With rev-vdW-DF2, we obtain for CCHCHCCHC(ads) on Rh(111) a shortest bond from adsorbate C to surface Rh of 1.96 Å, a longest C-C bond length within the adsorbate of 1.47 Å and a longest C-H bond length within the adsorbate of 1.10 Å.